Calculated properties

Formula  Symmetry  System  Functional  Remark  Seebeck coefficient S at T = 600 K and doping concentration 1e+18 cm⁻³ [uV/K]  Seebeck coefficient S at T = 600 K and doping concentration 1e+19 cm⁻³ [uV/K]  Seebeck coefficient S at T = 600 K and doping concentration 1e+20 cm⁻³ [uV/K]  Seebeck coefficient S at T = 600 K and doping concentration 1e+21 cm⁻³ [uV/K]
Ga5La3O14Pd  P321, no. 150  mobile electrons  r2SCAN + spin-orbit coupling  The electrons are so heavy that they may hop rather than move in bands, which the calculation assumes  -793  -594  -395  -194
AgF5Se  Cc, no. 9  mobile electrons  HSE06 + spin-orbit coupling  -  -683  -485  -289  -115
MoO7SeZn2  P21, no. 4  mobile electrons  r2SCAN + spin-orbit coupling  -  -775  -577  -379  -186
PtSiTi  F-43m, no. 216  mobile electrons  r2SCAN + spin-orbit coupling  The undoped crystal's own electrons and holes change the coefficient by 10 μV/K or more up to 10¹⁸ per cm³ at 900 K, and the second set's often at heavier doping and lower temperature too. Those values hang on the gap, and on giving electrons and holes the same relaxation time. HSE06 gives these bands a gap of 1.55 eV  -620  -423  -232  -85